We ran r²SCAN on a H interstitial (H_{i}) in fluorite calcium fluoride (charge +1, D2h symmetry, local vibrational mode: the highest of 3, an asymmetric F-H-F stretch) and found that its proportion of the vibrational mode's kinetic energy localised on the hydrogen of the defect is 0.96 and its tilt of the defect H atom's oscillation direction away from ⟨100⟩ is 2 degrees.
We ran r²SCAN on Li at the Zr position (LiZr) in B1 zirconium nitride (remark: not checked against measurements) and found that its dE_f/dε for biaxial strain in the (001) plane, tension positive is 87 meV/% and its strain derivative of the defect formation energy under uniaxial tension along [100] is 36 meV/%.